Calculated properties

BaPtAuBiSb (010) surface [P2_1/m], 9.6 Å film by HSE12s+SOC → calculated band gap 0.00 eV
SrRh2Bi2 [P21/m], (010) surface, 7.1 Å film by r2SCAN meta-GGA → calculated band gap 0.00 eV